Computed values

- 3C-carborundum (space group F-43m, No. 216), Al interstitial defect, charge +3, no free-carrier scattering, 1e20 defects/cm³, 300 K, relaxation-time approximation: PBEsol (partly with r²SCAN force constants) + T-matrix and Boltzmann transport (remark: the same calculation in r2SCAN missed its lab check on dopants that give free carriers; the defect's scattering is probably a little low; may not be converged in the phonon mesh) upper cutoff frequency for 50% of the cumulative phonon thermal conductivity 3.5 THz, phonon MFP Λ at κ_cum/κ_L = 50% 940 nm
- AlN (aluminium nitride), C atom occupying a N lattice site, charge -1, no free-carrier scattering, 1e20 defects/cm³, 300 K, relaxation-time approximation: r²SCAN + T-matrix and Boltzmann transport (remark: this method missed its lab check on dopants that give free carriers; the defect's scattering is probably a little low; the change in the bonds probably reaches beyond the atoms calculated) upper cutoff frequency for 50% of the cumulative phonon thermal conductivity 4.8 THz, phonon MFP Λ at κ_cum/κ_L = 50% 320 nm
- cubic diamond (carbon), Pd substitutional, charge +1, 1 unpaired electron, no free-carrier scattering, 1e20 defects/cm³, 300 K, relaxation-time approximation: HSE06 (partly with r²SCAN force constants) + T-matrix and Boltzmann transport (remark: the same calculation in r2SCAN missed its lab check on dopants that give free carriers; leaves out scattering by the defect's spin or reorientation; rough, as its spin state depends on the k-points) upper cutoff frequency for 50% of the cumulative phonon thermal conductivity 13 THz, phonon MFP Λ at κ_cum/κ_L = 50% 120 nm